Computed values

## LaCl3 in its bulk form in P63/m, etch reaction LaCl3(s) + 2 H2O(g) → LaCl(OH)2(g) + 2 HCl(g)
HSE06-D3(BJ)//r²SCAN+rVV10 results
remark: only r2SCAN+rVV10 has a lab check's verdict
overall reaction energy per atom removed: 4.93 eV

## gas-phase dissociative ionization e⁻ + TiCp(NMe2)3 → TiCp(NMe2)2 + NMe2⁺ (rearranged) + 2 e⁻
ωB97M-V//ωB97X-D3(BJ) results
remark: not checked against measurements
thermochemical threshold energy at 0 K: 8.36 eV

## diffusion of the pair of substitutional Sb and a vacancy on Si sites along the (211) twin boundary in C11b WSi2
RPBE results
remark: not checked against measurements
migration barrier (along [1-20]): 2.21 eV
migration barrier (along [21-5]): 2.21 eV
migration barrier in the easiest direction minus the bulk's: 1.23 eV

## hydroxylated cubic bixbyite Y2O3(111) (3.1 bridging OH/nm²), Mo atom (in ClMoO2; bonded to 2 O and Cl, and to 2 O of the surface) of reacted MoO2Cl2 (split into ClMoO2 (on O and Y) and Cl (on Y)), adsorption density 0.52 nm⁻²
PBEsol ΔSCF on r²SCAN+rVV10 geometries results
remark: its lab check passed, but had no case like this; its calibration, in a metal, may not carry over; other products may be lower; less sure, as electrons probably drifted into a level that the hole pulls down; functionals disagree widely; less sure for a transition metal in a compound
core-level Mo 3d5/2 binding energy (from the vacuum level of the adsorbate-free surface, calibrated to one measured line): 235.57 eV

## surface reaction HCO_ads → CO_ads + H_ads on single-crystal Rh(100)
harmonic transition-state theory on RPBE//rev-vdW-DF2 results
log10 of the forward rate constant in s⁻¹ (200 °C): 9.4
log10 of the forward rate constant in s⁻¹ (300 °C): 10.1
log10 of the forward rate constant in s⁻¹ (400 °C): 10.7
log10 of the backward rate constant in s⁻¹ (300 °C, per site at unit coverages): 0.3

## gaseous HfF4(CO), name: carbonyltetrafluorohafnium
G0W0@ωB97X-D3(BJ)//ωB97X-D3(BJ) results
remark: not checked against measurements
binding energy of occupied level 7 (counted from the highest, with levels of like energy grouped): 21.1 eV
binding energy of occupied level 8 (counted from the highest, with levels of like energy grouped): 35.9 eV
binding energy of occupied level 9 (counted from the highest, with levels of like energy grouped): 36.5 eV
binding energy of occupied level 10 (counted from the highest, with levels of like energy grouped): 37.1 eV

## SiH(CH3)3* dissociation into SiH(CH3)2* and CH3* on F-precovered Ru(0001) (11.8 F/nm²), cell cross-section 1.02 nm^2
rev-vdW-DF2 results
remark: this method missed its lab check on clean surfaces' barriers; only an estimate, as no saddle converged
activation barrier from the adsorbed reactant: 1.84 eV
energy of the transition state relative to the gas-phase reactant: 0.94 eV

## amorphous indium gallium oxide with an atomic In:Ga ratio of 1:5, Ga atom (neighbours O at 1.81, 1.83, 1.86 and 1.88 Å; nearest metal Ga at 2.82 Å), quenched structure 7, no defects
HSE06 ΔSCF on r²SCAN geometries results
remark: not checked against measurements; a learned potential made the glass
core-level Ga 2p binding-energy shift (relative to its element's mean in the defect-free film): 0.12 eV

## intermediate in the aqueous cleavage of the Si-O bond of Si(C6H5)(OH)2-OSiH3 (a cluster model of a low-k film or a silane's monolayer) by F⁻, 3 further explicit waters, etchant at 1 mol/L, associative path; at this point: adduct
B3LYP-D4/C-PCM results
Si-O distance (bond to the leaving group): 1.768 Å
Si-F distance (new bond): 1.782 Å
angle between the new bond and the bond to the leaving group: 176 degrees

## wurtzite GaN in P63mc, Ca on Ga's site next to Fe on Ga's site, charge +1, spin 5/2, about Cs symmetry, nucleus: Ga with 4 N at 1.93 to 1.96 Å, 3.21 Å from the atom with the most spin, mean of 2 alike
PBEsol on HSE06 geometries results
remark: the ground state is unsure; not a gapped ground state in this method
quadrupole coupling eQVzz/h of ⁶⁹Ga: 7.89 MHz
net spin on the atom (in its Voronoi cell): 0.016 electrons

## individual W atom on an uncovered RuAl(110) substrate, without surface reaction
RPBE results
remark: the same calculation in r2SCAN+rVV10 missed its lab check
binding energy against the free atom (positive if bound): 5.70 eV

## solution-phase (water) hydrolytic cleavage of Ge-H in cluster GeH2(SiH3)-H representing SiGe, under acid with H3O⁺, with 3 extra water molecules treated explicitly, 1 mol L⁻¹ etchant, direct pathway involving no adduct
PBE0-D3(BJ)/SMD//B3LYP-D4 results
remark: this method missed its lab check; the change with temperature is unreliable; ωB97M-V's barriers for Ge and SiGe are far above those from measured etch rates
log10 of the Eyring rate per bond in s⁻¹ (80 °C, 1 mol/L of etchant): -9.7
log10 of the Eyring rate per bond in s⁻¹ (160 °C, 1 mol/L of etchant): -7.1

## molybdenite (moly disulfide) in P63/mmc, no. 194, Se_S–Re_Mo complex, polytype 2H, measured unit-cell dimensions, charge q = -1
DFT-r2SCAN results
Bader charge of S (one atom 3.4 Å from the defect's centre): -0.57 e
Bader charge of Mo (one atom 3.5 Å from the defect's centre): 1.24 e
Bader charge of S (one atom 3.6 Å from the defect's centre): -0.64 e
Bader charge of Mo (one atom 3.9 Å from the defect's centre): 1.23 e
Bader charge of Mo (one atom 4.0 Å from the defect's centre): 1.27 e
Bader charge of S (one atom 4.1 Å from the defect's centre): -0.64 e

## Zn4SeS3 in P-43m, no. 215, Pb_Zn defect, atomically ordered alloy
DD-RSH-CAM results
zero phonon line (electron capture at charge +1): 2.25 eV
relaxation energy (electron capture at charge +1): 0.52 eV
mean phonon energy (electron capture at charge +1): 33 meV
lower bound on the Huang Rhys factor (electron capture at charge +1): 15.7
classical barrier to nonradiative capture (electron capture at charge +1): 1.45 eV
emission peak if radiative (electron capture at charge +1): 1.73 eV

## amorphous indium zinc oxide with an atomic In:Zn ratio of 1:2, O atom (bonded to 2 In and 2 Zn; 3.30 Å from the defect) at an O vacancy (charge 0; the missing O was bonded to 1 In and 2 Zn; nearest metals Zn at 1.6 Å, Zn at 1.6 Å, In at 1.9 Å, Zn at 3.3 Å and Zn at 3.4 Å)
DFT-r2SCAN results
remark: such values missed their lab check; a learned potential made the glass
quadrupole coupling C_Q of ¹⁷O: -2.56 MHz
field-gradient asymmetry η: 0.71

## Si0.5Ge0.5(100)-(2×1), with one H on each dimer atom, then modified (added HCl: 2.4 per nm²), recoil ejection of GeH2 from the surface, kick along the outward normal to the group GeH2 as a whole, which has 2 Ge-Si bonds to the surface and whose Ge lies 3.18 Å below the highest atom, 1.22 nm² cell at 0 K, one trajectory after a recoil of 6.415 eV
r²SCAN molecular dynamics results
greatest force pulling the GeH2 back: 3.43 eV/Å
rise of the GeH2 at the greatest force: 1.15 Å
angle of its flight from the normal (as the GeH2 comes clear): 14 degrees
kinetic energy of its lateral motion (as the GeH2 comes clear): 0.01 eV
kinetic energy of its rotation and vibration (as the GeH2 comes clear): 0.20 eV
kinetic energy of the slab (as the GeH2 comes clear): 1.07 eV